Simulation summary

Task: estimate the r2SCAN result for Ba<sub>2</sub>Ga<sub>3</sub>Ge (barium gallium germanide) (space group Pmm2).
Answer: modulus of elasticity in shear 36.6 GPa, Young's modulus of elasticity 86.4 GPa, Poisson ratio 0.18, D<sub>calc</sub> 5.44 g/cm3, K 44.7 GPa and universal anisotropy index (5G_V/G<sub>R</sub> + K<sub>V</sub>/K<sub>R</sub> − 6) 0.11

Task: estimate the r²SCAN+U result for Cs<sub>3</sub>Fe<sub>2</sub>F<sub>9</sub> (cesium iron fluoride) (space group P6<sub>3</sub>/mmc).
Answer: modulus of elasticity in shear 12.1 GPa, Young's modulus of elasticity 31.1 GPa, Poisson ratio 0.29, D<sub>calc</sub> 4.41 g/cm3, K 24.2 GPa and universal anisotropy index (5G_V/G<sub>R</sub> + K<sub>V</sub>/K<sub>R</sub> − 6) 0.10

Task: estimate the r2SCAN result for the Ba-Zn-Ga compound Ba<sub>2</sub>Zn<sub>3</sub>Ga<sub>5</sub> (space group P-4m2).
Answer: modulus of elasticity in shear 29.6 GPa, Young's modulus of elasticity 74.8 GPa, Poisson ratio 0.26, D<sub>calc</sub> 6.18 g/cm3, K 52.4 GPa and universal anisotropy index (5G_V/G<sub>R</sub> + K<sub>V</sub>/K<sub>R</sub> − 6) 0.27

Task: estimate the r2SCAN result for Gd<sub>3</sub>ScO (gadolinium scandium oxide) (space group Pm-3m).
Answer: modulus of elasticity in shear 35.1 GPa, Young's modulus of elasticity 88.8 GPa, Poisson ratio 0.27, D<sub>calc</sub> 7.42 g/cm3, K 63.5 GPa and universal anisotropy index (5G_V/G<sub>R</sub> + K<sub>V</sub>/K<sub>R</sub> − 6) 0.73

Q: What does r2SCAN give for the Co-Ga compound CoGa<sub>2</sub> (space group Fddd)?
A: The modulus of elasticity in shear is 49.9 GPa, the Young's modulus of elasticity is 130 GPa, the Poisson ratio is 0.31, the D<sub>calc</sub> is 7.83 g/cm3, the K is 111 GPa and the universal anisotropy index (5G_V/G<sub>R</sub> + K<sub>V</sub>/K<sub>R</sub> − 6) is 0.93.

Q: What does r2SCAN give for the Ti-Rh-Ir compound Ti<sub>2</sub>RhIr (space group Cmmm)?
A: The modulus of elasticity in shear is 74.0 GPa, the Young's modulus of elasticity is 200 GPa, the Poisson ratio is 0.35, the D<sub>calc</sub> is 11 g/cm3, the K is 226 GPa and the universal anisotropy index (5G_V/G<sub>R</sub> + K<sub>V</sub>/K<sub>R</sub> − 6) is 0.24.

Q: What does r²SCAN+U+rVV10 give for Mn2RhO6 (space group P-31m)?
A: The modulus of elasticity in shear is 36.5 GPa, the Young's modulus of elasticity is 94.2 GPa, the Poisson ratio is 0.29, the D<sub>calc</sub> is 5.31 g/cm3, the K is 44.8 GPa and the universal anisotropy index (5G_V/G<sub>R</sub> + K<sub>V</sub>/K<sub>R</sub> − 6) is 8.5.

Task: estimate the r²SCAN+U result for Ti<sub>3</sub>NbO<sub>8</sub> (titanium niobium oxide) (space group P2/m).
Answer: modulus of elasticity in shear 104 GPa, Young's modulus of elasticity 269 GPa, Poisson ratio 0.29, D<sub>calc</sub> 4.67 g/cm3, K 217 GPa and universal anisotropy index (5G_V/G<sub>R</sub> + K<sub>V</sub>/K<sub>R</sub> − 6) 1.4

Task: estimate the r²SCAN+rVV10 result for PbZrO<sub>3</sub> (PZO) (space group R-3).
Answer: modulus of elasticity in shear 28.2 GPa, Young's modulus of elasticity 71.5 GPa, Poisson ratio 0.27, D<sub>calc</sub> 7.00 g/cm3, K 26.2 GPa and universal anisotropy index (5G_V/G<sub>R</sub> + K<sub>V</sub>/K<sub>R</sub> − 6) 5.0
When PbZrO3 (Pbam) is measured, the density is 8.3 g/cm³. When PbZrO3 (orthorhombic perovskite, Pbam) is measured, the bulk modulus is 154 GPa.

Task: estimate the r²SCAN+rVV10 result for Ca<sub>3</sub>La<sub>5</sub>Te<sub>8</sub> (calcium lanthanum telluride) (space group R-3m).
Answer: modulus of elasticity in shear 27.6 GPa, Young's modulus of elasticity 70.5 GPa, Poisson ratio 0.28, D<sub>calc</sub> 5.78 g/cm3, K 52.7 GPa and universal anisotropy index (5G_V/G<sub>R</sub> + K<sub>V</sub>/K<sub>R</sub> − 6) 2.6

Task: estimate the r2SCAN result for Sc<sub>3</sub>RhIn<sub>3</sub>Ge<sub>2</sub> (scandium rhodium indium germanide) (space group P-62m).
Answer: modulus of elasticity in shear 56.1 GPa, Young's modulus of elasticity 141 GPa, Poisson ratio 0.26, D<sub>calc</sub> 6.78 g/cm3, K 97.8 GPa and universal anisotropy index (5G_V/G<sub>R</sub> + K<sub>V</sub>/K<sub>R</sub> − 6) 0.16

Q: What does r2SCAN give for InHf<sub>4</sub>N<sub>3</sub> (indium hafnium nitride) (space group P6<sub>3</sub>/mmc)?
A: The modulus of elasticity in shear is 122 GPa, the Young's modulus of elasticity is 304 GPa, the Poisson ratio is 0.24, the D<sub>calc</sub> is 12.8 g/cm3, the K is 197 GPa and the universal anisotropy index (5G_V/G<sub>R</sub> + K<sub>V</sub>/K<sub>R</sub> − 6) is 0.08.

Task: estimate the r2SCAN result for the Sc-Co-Rh-In compound ScCoRhIn (space group F-43m).
Answer: modulus of elasticity in shear 65.8 GPa, Young's modulus of elasticity 169 GPa, Poisson ratio 0.29, D<sub>calc</sub> 8.38 g/cm3, K 132 GPa and universal anisotropy index (5G_V/G<sub>R</sub> + K<sub>V</sub>/K<sub>R</sub> − 6) 0.39

Q: What does r2SCAN give for LaZrN<sub>2</sub> (lanthanum zirconium nitride) (space group R-3m)?
A: The modulus of elasticity in shear is 118 GPa, the Young's modulus of elasticity is 292 GPa, the Poisson ratio is 0.24, the D<sub>calc</sub> is 7.33 g/cm3, the K is 188 GPa and the universal anisotropy index (5G_V/G<sub>R</sub> + K<sub>V</sub>/K<sub>R</sub> − 6) is 0.09.

Q: What does r2SCAN give for FeGeS (space group P2<sub>1</sub>/c)?
A: The modulus of elasticity in shear is 118 GPa, the Young's modulus of elasticity is 276 GPa, the Poisson ratio is 0.17, the D<sub>calc</sub> is 6.35 g/cm3, the K is 139 GPa and the universal anisotropy index (5G_V/G<sub>R</sub> + K<sub>V</sub>/K<sub>R</sub> − 6) is 0.39.

Q: What does r2SCAN give for CoNi<sub>7</sub>Si<sub>8</sub> (cobalt nickel silicide) (space group P-1)?
A: The modulus of elasticity in shear is 92.5 GPa, the Young's modulus of elasticity is 238 GPa, the Poisson ratio is 0.29, the D<sub>calc</sub> is 6.08 g/cm3, the K is 185 GPa and the universal anisotropy index (5G_V/G<sub>R</sub> + K<sub>V</sub>/K<sub>R</sub> − 6) is 2.2.

Task: estimate the r2SCAN result for 6R-CaSi2 (space group R-3m).
Answer: modulus of elasticity in shear 43.8 GPa, Young's modulus of elasticity 108 GPa, Poisson ratio 0.23, D<sub>calc</sub> 2.44 g/cm3, K 64.9 GPa and universal anisotropy index (5G_V/G<sub>R</sub> + K<sub>V</sub>/K<sub>R</sub> − 6) 0.47
When it is measured, the density is 2.5 g/cm³ (C12).

Q: What does r2SCAN give for Sc<sub>6</sub>Mg<sub>5</sub>Sb (scandium magnesium antimonide) (space group Cmmm)?
A: The modulus of elasticity in shear is 26.5 GPa, the Young's modulus of elasticity is 68.7 GPa, the Poisson ratio is 0.29, the D<sub>calc</sub> is 3.11 g/cm3, the K is 55.3 GPa and the universal anisotropy index (5G_V/G<sub>R</sub> + K<sub>V</sub>/K<sub>R</sub> − 6) is 7.3.

Task: estimate the r²SCAN+rVV10 result for KAgHfCl<sub>6</sub> (potassium silver hafnium chloride) (space group P-31c).
Answer: modulus of elasticity in shear 5.0 GPa, Young's modulus of elasticity 13.6 GPa, Poisson ratio 0.37, D<sub>calc</sub> 3.48 g/cm3, K 15.4 GPa and universal anisotropy index (5G_V/G<sub>R</sub> + K<sub>V</sub>/K<sub>R</sub> − 6) 5.6

Task: estimate the r²SCAN+rVV10 result for Tb<sub>3</sub>SiBr<sub>3</sub> (space group I4<sub>1</sub>32).
Answer: modulus of elasticity in shear 28.4 GPa, Young's modulus of elasticity 70.2 GPa, Poisson ratio 0.23, D<sub>calc</sub> 6.51 g/cm3, K 44.1 GPa and universal anisotropy index (5G_V/G<sub>R</sub> + K<sub>V</sub>/K<sub>R</sub> − 6) 1.3

Q: What does r²SCAN+U give for PbCoOsO<sub>6</sub> (lead cobalt osmium oxide) (space group P312)?
A: The modulus of elasticity in shear is 50.8 GPa, the Young's modulus of elasticity is 130 GPa, the Poisson ratio is 0.28, the D<sub>calc</sub> is 8.01 g/cm3, the K is 84.4 GPa and the universal anisotropy index (5G_V/G<sub>R</sub> + K<sub>V</sub>/K<sub>R</sub> − 6) is 1.2.

Task: estimate the r²SCAN+rVV10 result for Zn<sub>2</sub>MnTe<sub>3</sub> (zinc manganese telluride) (space group Cc).
Answer: modulus of elasticity in shear 19.3 GPa, Young's modulus of elasticity 51.1 GPa, Poisson ratio 0.32, D<sub>calc</sub> 5.42 g/cm3, K 48.6 GPa and universal anisotropy index (5G_V/G<sub>R</sub> + K<sub>V</sub>/K<sub>R</sub> − 6) 0.70

Q: What does r2SCAN give for Hf3ZrAl8 (space group P3m1)?
A: The modulus of elasticity in shear is 101 GPa, the Young's modulus of elasticity is 239 GPa, the Poisson ratio is 0.19, the D<sub>calc</sub> is 6.78 g/cm3, the K is 127 GPa and the universal anisotropy index (5G_V/G<sub>R</sub> + K<sub>V</sub>/K<sub>R</sub> − 6) is 0.02.

Q: What does r2SCAN give for NiIr4 (space group R-3m)?
A: The modulus of elasticity in shear is 201 GPa, the Young's modulus of elasticity is 502 GPa, the Poisson ratio is 0.25, the D<sub>calc</sub> is 20.2 g/cm3, the K is 335 GPa and the universal anisotropy index (5G_V/G<sub>R</sub> + K<sub>V</sub>/K<sub>R</sub> − 6) is 0.26.